A substitutional Re impurity at the Hf site (ReHf) in monoclinic HfO₂ [P2₁/c, no. 14] (net spin 1 μB at charge +2 and 2 μB at charge +1) was studied in r2SCAN (remark: such values missed their lab check), where its emission width at 0 K (electron capture at charge +2) equals 0.52 eV.